DFT results

Calculations on Si on Ru's site (in the electrode's outer plane; nearest its centre are Si at 0.0 Å, Ru at 2.5 Å and Ru at 2.5 Å) in a stack of Ru(0001)/a-SiO2/Ru(0001) stack with 1.1 extra O atoms per nm² with PBEsol on r2SCAN geometries (remark: atoms' shifts narrowly missed their lab check; one small model of the interface) yield an initial-state Ru 3d binding-energy shift caused by the defect (one atom 2.5 Å from the defect's centre, the lower in value of 2 sorts there) of -0.25 eV, an initial-state Ru 3d binding-energy shift caused by the defect (one atom 2.5 Å from the defect's centre, the higher in value of 2 sorts there) of -0.16 eV, an initial-state Ru 3d binding-energy shift caused by the defect (one atom 2.6 Å from the defect's centre, the 3rd highest in value of 3 sorts there) of -0.21 eV, an initial-state Ru 3d binding-energy shift caused by the defect (one atom 2.6 Å from the defect's centre, the 2nd highest in value of 3 sorts there) of -0.10 eV, an initial-state Ru 3d binding-energy shift caused by the defect (one atom 2.6 Å from the defect's centre, the highest in value of 3 sorts there) of -0.04 eV and an initial-state Ru 3d binding-energy shift caused by the defect (one atom 2.7 Å from the defect's centre) of -0.04 eV.